DFT results

Within GGA-PBEsol, a (11-20) film of LaY<sub>4</sub>Al<sub>2</sub> (about 8 Å thick (on the ordered crystal's own axes), with In for the outermost Al) is found to have a N(E) within ~0.2 eV of E<sub>F</sub> of 1.255 states/eV per atom. the TiMoSi(001) surface (#62) (16.1 Å film) was studied in HISS, where its N(E) within ~0.2 eV of E<sub>F</sub> equals 0.438 states/eV per atom. the Au<sub>4</sub>AgSn(100) surface (#12) (9.6 Å film) was studied in HSE (remark: doubtful), where its N(E) within ~0.2 eV of E<sub>F</sub> equals 0.241 states/eV per atom. Within GGA-PBEsol, the Pd<sub>2</sub>In<sub>3</sub>(100) surface (#127) (10.9 Å film) is found to have a N(E) within ~0.2 eV of E<sub>F</sub> of 0.436 states/eV per atom. Within GGA-PBEsol, the VNiGa<sub>2</sub>(110) surface (#123) (7.7 Å film) is found to have a N(E) within ~0.2 eV of E<sub>F</sub> of 0.700 states/eV per atom. BaSbAs (P3m1) was studied in HSE, where its N(E) within ~0.2 eV of E<sub>F</sub> equals 0.149 states/eV per atom. A (110) film of NbPt<sub>4</sub>Pd<sub>2</sub> (about 11 Å thick (on the ordered crystal's own axes)) was studied in DFT-LDA, where its N(E) within ~0.2 eV of E<sub>F</sub> equals 0.722 states/eV per atom. A (001) film of Ti<sub>4</sub>Nb<sub>2</sub>Mo (about 12 Å thick ({11-20} on the underlying hexagonal axes), with Ta for the outermost Nb) was studied in r²SCAN, where its N(E) within ~0.2 eV of E<sub>F</sub> equals 1.323 states/eV per atom. Within GGA-PBEsol, Ti<sub>3</sub>NbFe<sub>2</sub> (#123) is found to have a N(E) within ~0.2 eV of E<sub>F</sub> of 0.660 states/eV per atom, a G<sub>H</sub> of 68.60 GPa, an E<sub>VRH</sub> of 182.7 GPa, an elastic tensor component C<sub>11</sub> of 337.9 GPa, an elastic tensor component C<sub>12</sub> of 100.4 GPa and an elastic tensor component C<sub>13</sub> of 129.1 GPa. Within SCAN+rVV10, CsRh<sub>2</sub>As<sub>2</sub> (#139) is found to have a N(E) within ~0.2 eV of E<sub>F</sub> of 0.287 states/eV per atom. Within r²SCAN, a (110) film of Mg3PdZn (about 9 Å thick (on the ordered crystal's own axes), with Al for the outermost Mg) is found to have a N(E) within ~0.2 eV of E<sub>F</sub> of 0.326 states/eV per atom. Within r2SCAN+rVV10, the SrLaTeSe(11-20) surface (#160) (6.6 Å film) is found to have a N(E) within ~0.2 eV of E<sub>F</sub> of 0.485 states/eV per atom.